Simulation summary

At the N12 level, the Fe-Co-Pd compound FeCo₄Pd (space group P2/m) shows a DOS within ~0.2 eV of EF of 1.001 states/eV per atom, a spin polarisation in the vicinity of the Fermi level of -73.64 % and a maximum atom-resolved spin moment of 2.610 μ_B.

At the HSEsol level, Si₄C₃Ge (space group P4̄3m) (at 6 GPa) shows a DOS within ~0.2 eV of EF of 0.070 states/eV per atom.

At the PBEsol level, RuNiAl2 (space group Fm-3m) shows a DOS within ~0.2 eV of EF of 0.403 states/eV per atom, a mean Fermi speed of 4.492 10⁵ m/s, a VRH shear modulus G of 92.58 GPa, a Young's modulus (Voigt–Reuss–Hill average) of 239.9 GPa, an elastic stiffness c11 of 275.8 GPa and an elastic stiffness c12 of 155.9 GPa.

According to r2SCAN, the Sr-Ir compound Sr₂Ir (space group Fm3̄m) (remark: doubtful: the average over energy may be far from the value at the Fermi level itself, and can even change the other way) has a DOS within ~0.2 eV of EF of 0.886 states/eV per atom.

At the PBEsol level, the Hf-Pd-Zn compound HfPd₃Zn₂ (space group P4/mmm) (on the lattice of NbPd3Zn2) shows a DOS within ~0.2 eV of EF of 0.364 states/eV per atom, a directionally averaged bare plasma frequency of 5.675 eV, a ħω_p,ab of 5.583 eV, a bare c-axis plasma frequency ωp,c of 5.853 eV, an orientation-averaged ρλ product of 11.42 10⁻¹⁶ Ω m² and a basal-plane ρλ of 11.19 10⁻¹⁶ Ω m².

According to LDA, the V-Ni compound V₂Ni (space group Fmmm) has a DOS within ~0.2 eV of EF of 1.000 states/eV per atom and a mean Fermi speed of 3.315 10⁵ m/s.

At the vdW-DF2 level, Y₄Ir₂AgAuC₂ (space group I4/mmm) shows a DOS within ~0.2 eV of EF of 0.339 states/eV per atom.

At the HSE06 level, Nb₂ZnC (niobium zinc carbide) (space group P6₃/mmc) shows a DOS within ~0.2 eV of EF of 0.248 states/eV per atom.

At the mTASK level, the Zr-Au-In compound ZrAuIn (space group P6₃mc) shows a DOS within ~0.2 eV of EF of 0.230 states/eV per atom.

At the PBEsol level, YAl (space group Cmcm) shows a DOS within ~0.2 eV of EF of 1.147 states/eV per atom and a mean Fermi speed of 2.687 10⁵ m/s.

According to LDA, CrIn4 (space group Im-3m) has a DOS within ~0.2 eV of EF of 0.189 states/eV per atom.

At the BLYP level, Ti₃Au₂NiGaAl₂ (space group Amm2) shows a DOS within ~0.2 eV of EF of 0.798 states/eV per atom.

According to PBEsol, the Ni-In-Ag compound Ni₃In₂Ag (space group P6/mmm) has a DOS within ~0.2 eV of EF of 0.790 states/eV per atom, a VRH shear modulus G of 41.29 GPa, a Young's modulus (Voigt–Reuss–Hill average) of 111.0 GPa, an elastic stiffness c11 of 172.5 GPa, an elastic stiffness c12 of 111.9 GPa and an elastic stiffness c13 of 70.28 GPa.

At the r²SCAN+SOC level, Pt3Al (space group Pm-3m) (-1.6% biaxial strain in the (110) plane) shows a DOS within ~0.2 eV of EF of 0.593 states/eV per atom, a mean Fermi speed of 3.739 10⁵ m/s, a strain energy Es of 9.942 meV per atom and an average in-plane stress (σxx + σyy)/2 (tensile > 0) of -6.798 GPa.

According to HSE06, Hf₄AsSnN₂ (space group P6̄m2) (on the lattice of Hf4AuSnN2) has a DOS within ~0.2 eV of EF of 0.329 states/eV per atom.

According to WC, Y2SbTe (space group P4/mmm) (on the lattice of In2SbTe) has a DOS within ~0.2 eV of EF of 0.386 states/eV per atom and a mean Fermi speed of 7.057 10⁵ m/s.